Computed values

Calculations on P diffusion along the symmetric tilt grain boundary of hcp Ru with boundary plane (11-22) and tilt axis [1-100] with DFT (PBEsol) (remark: the same calculation in r2SCAN missed its lab check) yield an activation energy for diffusion along [1-100] (including any defect formation energy) of 3.62 eV, an activation energy for diffusion along [11-2-3] (including any defect formation energy) of 3.05 eV, an activation energy in the easiest direction minus the bulk value of -0.91 eV and a difference between grain-boundary and bulk activation energies plus segregation energy (lowest-barrier direction) of -1.53 eV. With DFT (PBEsol), we obtain for the band of the bend of OH bonded to two Hf (the lower in wavenumber of 2 such; 2 modes per cell) at the reacting site before the step O-H* + MoOCl4 → O-MoOCl3* + HCl on hydroxylated monoclinic HfO2(-111), with 2.3 terminal OH and 2.3 bridging OH per nm² (1.3 nm² cell) (remark: such values missed their lab check in r2SCAN+rVV10; other bonds also changed, which the equation doesn't show) a harmonic freq. (intensity-weighted avg.) of 1015 cm^-1. With B3LYP-D4/C-PCM, we obtain for the first intermediate in the aqueous oxidation of the Si-Si bond of SiH2(NH2)-SiH3 (a cluster model of silicon-rich nitride) by HO2⁻ (3 further explicit waters, etchant at 1 mol/L, multistep oxidation; at this point: with the bond whole) a Si(central)–Si(leaving) bond length of 2.345 Å. With r2SCAN+rVV10, we obtain for an N atom (in C4H12N2Ti; bonded to 2 C and Ti, and to Mo of the surface) of the adsorbed product of the step Ti(NMe2)3* → Ti(NMe2)2* + NMe2* (earlier: Ti(NMe2)4 dissociates at its bond to NMe2) on bare Mo(110) (coverage 0.89 per nm²) (remark: the product may have lower forms) a minimum N–C bond length of 1.46 Å, a longest N–C bond length of 1.47 Å, an internuclear distance of the nitrogen-titanium bond of 2.05 Å, a bond length between adsorbate N and surface Mo of 2.25 Å and a vertical offset Δz from the highest non-H atom of the pre-adsorption surface of 2.4 Å. Calculations on the etch step (*O)SnF3 + HF(g) → *OH + SnF4(g) (HF breaking the last Sn-O back bond; once the site has reacted with 2 HF; Sn in place of the reacting Si atom; the site also has a dative bond to *OH) on α-cristobalite SiO2(101) with 4.9 single silanols per nm² (1.63 nm² cell) with transition-state theory on RPBE//r2SCAN+rVV10 (remark: r2SCAN+rVV10 missed its lab check on barriers; this method's largest rise lies between other states) yield a log10 of the forward rate per vacant site (s⁻¹) from the gas at a reactant partial pressure of 1 Torr and 25 °C of -5.4, a log10 of the forward rate per vacant site (s⁻¹) from the gas at a reactant partial pressure of 1 Torr and 250 °C of -2.1, a log10 of the forward rate per vacant site (s⁻¹) from the gas at a reactant partial pressure of 1 Torr and 600 °C of -0.3, a base-10 logarithm of the first-order rate constant in s⁻¹ for reaction of the adsorbed reactant at 25 °C of -0.9, a base-10 logarithm of the first-order rate constant in s⁻¹ for reaction of the adsorbed reactant at 250 °C of 4.8 and a base-10 logarithm of the first-order rate constant in s⁻¹ for reaction of the adsorbed reactant at 600 °C of 7.9. With PBEsol on HSE06 geometries, we obtain for a pair made of H in an interstitial position and an Al-on-Si substitution (H_i–Al_Si) in zircon-type ZrSiO4 (charge -1, spin 1/2, about C1 symmetry, nucleus: Zr with 8 O at 2.17 to 2.34 Å and 1 H at 2.49 Å, with the most spin) (remark: hardly checked against measurements for such a metal; this charge is never the stable one; the orbital term is left out, and may be large; the isotropic part lacks core polarization) a Zr-91 spin-dipolar hyperfine constant A_dip (A∥ = A_iso + 2A_dip) of 18.8 MHz. Calculations on a perovskite BaTiO3/BaSnO3 (111) superlattice ((m, n) = (3, 1) cation planes, relaxed to stress σ = 0, SG R-3m, pc axes a ≤ b ≤ c, single domain, T = 0 K, const. strain) with DFT-LDA (remark: the same calculation in r2SCAN+rVV10 missed its lab check; functionals disagree on whether it's polar) yield a dielectric constant perpendicular to the layers from a finite difference between ±1 MV/cm of 78.8, an out-of-plane ΔP at E = 1 MV/cm of 6.89 μC/cm² and a stored energy density U at 1 MV/cm along the stacking direction of 3.39 J/cm³. With HSE06-D3(BJ)//r2SCAN+rVV10, we obtain for the reaction InCl3(g) → InCl2* + Cl* (dissociative adsorption; InCl2 goes to the Si rest atom and Cl to the Si adatom) at an adatom and the nearest rest atom (bare Si and bare Si) on clean Si(111)-(2×2) adatom reconstruction (1.54 nm² surface cell) (remark: not checked against measurements) an energy of reaction, from isolated reactants to product of -3.05 eV. With PBEsol on rescaled r2SCAN geometries (VASP), we obtain for N substituting for Ge at the (111) coherent twin boundary in Ge [Fd-3m, cubic] (defect charge 0, associated charge carrier included, high-doping limit) (remark: not checked against measurements) a segregation energy at the site closest to the fault plane (negative = bound) of -0.031 eV and a minimum segregation energy among sites near the fault, negative if attractive of -0.055 eV. With harmonic transition-state theory on RPBE//rev-vdW-DF2, we obtain for the reaction AlH(CH3)2* → Al(CH3)2* + H* on Al-terminated Al3Ti(110) precovered with 8.6 Br per nm² (1.4 nm² cell) (remark: the layer has a lower arrangement that the search missed; the surface itself rearranges; counts from the reactant's rearranged layer; may include a further rebuilding of the surface; a lower path, on which other bonds change too, may exist; any barrier to entering the layer is left out) a base-10 logarithm of the reaction probability per incident gas molecule at 300 °C, if not blocked by the layer of -9.1. With optB86b-vdW on r2SCAN geometries, we obtain for Si in solid solution in MoP [P-6m2, hexagonal] (rich limits from the elemental reference phases or the onset of spontaneous vacancy formation, neglecting secondary compound phases) (remark: the same calculation in r2SCAN missed its lab check; this route is in doubt) an activation energy for Mo-vacancy-mediated diffusion at equilibrium under Mo-rich conditions, referenced to the most stable site of 9.65 eV and a P-rich equilibrium activation enthalpy of diffusion via V_Mo, with its most stable site as the zero of energy of 5.54 eV. With LAK on r2SCAN geometries, we obtain for an O atom (bonded to 2 Ga and 1 Zn; 2.12 Å from the defect) at interstitial H (charge +1; as a hydroxyl; nearest metals Zn at 2.4 Å, Ga at 2.4 Å, Ga at 2.5 Å, Zn at 2.6 Å and Ga at 2.7 Å) in amorphous gallium-zinc oxide (2:1 Ga:Zn) (remark: such values missed their lab check; a learned potential made the glass) a ¹⁷O quadrupolar coupling constant C_Q of 4.37 MHz. With r2SCAN meta-GGA, we obtain for an In atom (bonded to 4 O; to 5 O without the defect; 2.39 Å from the defect) at an O vacancy (charge +2; the missing O was bonded to 1 In and 3 Zn; nearest metals Zn at 2.4 Å, In at 2.4 Å, Zn at 2.5 Å, Zn at 2.7 Å and Zn at 2.9 Å) in amorphous indium-zinc oxide (1:3 In:Zn) (remark: such values missed their lab check, which had only other elements; a learned potential made the glass; the sign means little, as η is near 1) a C_Q (e²qQ/h) of ¹¹⁵In of 235 MHz and an EFG tensor asymmetry of 0.98. Calculations on the gas-phase formation of ZrH4 and AlH2Cl from ZrH3Cl and AlH3 via ligand exchange with collision-limit rate theory on PBE0-D3(BJ)//ωB97X-D3(BJ) (remark: not checked against measurements; no saddle was found, and the real rate may be far lower; the pair may be trapped as a complex) yield an upper bound on log10 k_HPL at 100 °C (k in cm³/molecule/s) of -18.2, an upper bound on log10 k_HPL at 200 °C (k in cm³/molecule/s) of -16.3, an upper bound on log10 k_HPL at 300 °C (k in cm³/molecule/s) of -15.1 and an upper bound on log10 k_HPL at 400 °C (k in cm³/molecule/s) of -14.2. With r2SCAN on r2SCAN+rVV10 geometries, we obtain for a C atom (bonded to 3 H and O) of intact adsorbed Hf(MeCp)2Me(OMe) on a-Al2O3 (7.2 OH/nm²) (adsorbed at a surface density of 0.45 × 10¹⁴ per cm²) (remark: one small patch, and a learned potential made the glass; the surface is metastable, as it has a lower form; a bond of the surface opens) an atoms-in-molecules (AIM) charge on C in the ground state of 0.51 e, an atoms-in-molecules (AIM) charge on C with the core vacancy present and its charge counted of -0.57 e and a ΔN_Bader of the adsorbate (core-hole state minus ground state, overestimates charge transfer) of 0.08. With harmonic transition-state theory on rev-vdW-DF2, we obtain for the CH2C(O)CHCC + O → CHC(O)CHCC + OH reaction with all species adsorbed on Rh(100) (remark: this method missed its lab check on barriers; the barrier may be too low, as DFT didn't follow the whole path) a common logarithm of the rate constant of the forward reaction in s⁻¹ per site, at 200 °C and unit coverages of -2.0, a common logarithm of the rate constant of the forward reaction in s⁻¹ per site, at 300 °C and unit coverages of 0.4, a common logarithm of the rate constant of the forward reaction in s⁻¹ per site, at 400 °C and unit coverages of 2.2 and a log10 kb (s⁻¹ per site, unit coverages) at 300 °C of 3.8. Calculations on an O atom (bonded to 4 In; 3.00 Å from the defect) at an O vacancy holding one H (charge -1; as H on metal; the missing O was bonded to 2 In, 1 Ga and 1 Zn; nearest metals Zn at 2.0 Å, Ga at 2.1 Å, In at 2.3 Å, In at 2.5 Å and In at 3.2 Å) in amorphous indium gallium zinc oxide with an atomic ratio of In:Ga:Zn = 3:1:1 with LAK on r2SCAN geometries (remark: such values missed their lab check; a learned potential made the glass; it may ionize in a larger cell; metals trap two of the electrons, and in HSE06 such forms are almost never as stable as charge +1) yield a ¹⁷O quadrupolar coupling constant C_Q of 2.54 MHz. With r2SCAN+rVV10, we obtain for the reaction W(CO)5* → W(CO)4* + CO* (further dissociation; following W(CO)6 → W(CO)5* + CO*; the grafted W is bonded to four Ta of the surface) on bare Ta(110) (1.23 nm² cell) (remark: the starting surface has a lower form) a transition-state Bader charge of the reacting W atom of 1.13 e and a transition-state Bader charge of the reacting C atom of -0.44 e. With rev-vdW-DF2, we obtain for the reaction Si2H6* → 2 SiH3* on Ir(111) precovered with 3.1 acac per nm² (1.61 nm² cell, acac: acetylacetonate) (remark: this method missed its lab check on clean surfaces' barriers; the layer has a lower arrangement that the search missed; the layer rearranges into a higher form than its reference, and a lower one may exist; the search may have missed a lower arrangement of the layer; the path may rise further; any barrier to entering the layer is left out; only an estimate, as no saddle converged) a transition-state level on the energy profile, with the gas-phase reactant as zero of 0.25 eV. With transition-state theory with Eckart tunneling on PBE0-D3(BJ)//ωB97X-D3(BJ), we obtain for the gas-phase protolysis MoHCp(CO)3 + HCOOH → MoH(HCOO)(CO)3 + CpH (remark: the same calculation in ωB97M-V missed its lab check on rates) a log10(k∞/cm³ molecule⁻¹ s⁻¹) at 100 °C of -37.5, a log10(k∞/cm³ molecule⁻¹ s⁻¹) at 200 °C of -32.8, a log10(k∞/cm³ molecule⁻¹ s⁻¹) at 300 °C of -29.6 and a log10(k∞/cm³ molecule⁻¹ s⁻¹) at 400 °C of -27.4. With r2SCAN+rVV10//rev-vdW-DF2, we obtain for the reaction Hf(CH3O)(MeCp)2(CH3)* + H* → Hf(MeCp)2(CH3)* + CH3OH* on Hf/N-terminated HfN(100) (remark: the same calculation in rev-vdW-DF2 missed its lab check; the barrier may be far too high, as the path may not begin at the reactant's lowest pose) an E_act vs. separately adsorbed reactants of 2.99 eV. With ωB97M-V/SMD//B3LYP-D4, we obtain for Ge-H bond oxidation by H2O2 with F⁻ ions in aqueous solution, Ge(SiH3)3-H cluster model of SiGe (3 extra explicit H2O, preassociated etchant at 1 mol/L, concerted oxidation) (remark: this method missed its lab check) a relative Gibbs energy of the pre-reactive complex (25 °C, separated reactants as zero) of 20.5 kJ/mol and a ΔG(separated reactants → product complex) at 25 °C of -323.0 kJ/mol. With HSE06 on r2SCAN geometries, we obtain for CdTe (F-43m) with Br on 3.12% of the Te sites (4.5×10²⁰ cm⁻³) (periodic array of neutral dopants, at the undoped r2SCAN+rVV10 lattice, no spin-orbit coupling) (remark: this method missed its lab check; the sampled k-points may miss some valleys) an increase in the optical gap ΔEg,opt (undoped host, equal electron density in jellium) of 1.110 eV, an optical mass of the pristine host at the same free-electron density with compensating jellium of 0.338 mₑ and a Drude plasma frequency of the pristine host with the same electron concentration and a uniform compensating background of 1.36 eV. With r2SCAN+rVV10, we obtain for one CO molecule on free-standing monolayer h-BN with a triangular 16-atom hole (ten B and six N) whose 12 rim atoms are replaced by O (two-sided asymmetry of the relaxed defect, with one side defined as upper) (remark: r2SCAN+rVV10 missed its lab check on the few such cases measured) a ΔE_ads for physisorption on the top side, negative when bound of -0.127 eV.